Calculated properties

A two-dimensional crystal of ZrSnS2Se2 (in-plane ε_xx = ε_yy = +1%) was studied in PBEsol, where its work function equals 6.20 eV.

A two-dimensional crystal of CuSnO2 (in-plane ε_xx = ε_yy = +1.5%) was studied in PBE (remark: doubtful), where its work function equals 5.27 eV.

Within PBE, a sheet of SnPtTe4 is found to have a work function of 4.67 eV.

Within LDA, a two-dimensional crystal of ordered Hf0.5Zr0.5SnTe4 is found to have a work function of 5.35 eV.

Within PBE, a two-dimensional crystal of TiSnSSe3 (uniaxially strained by +2% along a shortest lattice vector, transverse dimensions unchanged) is found to have a work function of 5.74 eV.

A two-dimensional crystal of C was studied in r2SCAN (remark: doubtful), where its work function equals 4.27 eV.

A sheet of VPS4 was studied in PBE, where its work function equals 5.01 eV.

A two-dimensional crystal of MgCuCl4 was studied in PBE, where its work function equals 6.81 eV.

A two-dimensional crystal of AuGaSeTe was studied in PBEsol (remark: doubtful), where its work function equals 4.72 eV.

Within PW91, a two-dimensional crystal of ordered Zr0.5Ti0.5SeTe (in-plane ε_xx = ε_yy = +1.5%) (remark: doubtful) is found to have a work function of 5.00 eV.

A two-dimensional crystal of LaTe3 (lattice fixed to that of ThTe3) was studied in PBEsol, where its work function equals 5.49 eV.

A two-dimensional crystal of VWSe4 (in-plane ε_xx = ε_yy = +4%) was studied in LDA, where its work function equals 5.72 eV.

Within WC, a two-dimensional crystal of Nb3Se4 (lattice fixed to that of Bi3Se4) is found to have a work function of 4.45 eV.

Within PBEsol, a two-dimensional crystal of NiSe is found to have a work function of 4.92 eV.

Within r2SCAN, a sheet of TiSnS2Se2 is found to have a work function of 6.21 eV.

A sheet of MoReS4 was studied in PBEsol, where its work function equals 4.54 eV.

Within LDA, a two-dimensional crystal of MoReTe4 is found to have a work function of 4.63 eV.

A two-dimensional crystal of Zr2HfSnTe8 (in-plane ε_xx = ε_yy = +1.6%) was studied in PBE, where its work function equals 5.32 eV.

A two-dimensional crystal of SnHgSeTe was studied in LDA (remark: doubtful), where its work function equals 4.98 eV.

A two-dimensional crystal of VSe2 (in-plane ε_xx = ε_yy = +2.4%) was studied in r2SCAN (remark: not the ground state), where its work function equals 5.58 eV.

A two-dimensional crystal of InSbSe2Te was studied in PBE, where its work function equals 5.42 eV.

Within LDA, a two-dimensional crystal of MnFeBr4 (uniaxial ΔL/L_0 = +1% along the in-plane direction orthogonal to a shortest lattice vector) is found to have a work function of 5.57 eV.

Within SCAN, a two-dimensional crystal of ReSSe (remark: doubtful) is found to have a work function of 4.20 eV.

Within PBEsol, a sheet of VSeTe (remark: doubtful) is found to have a work function of 5.29 eV.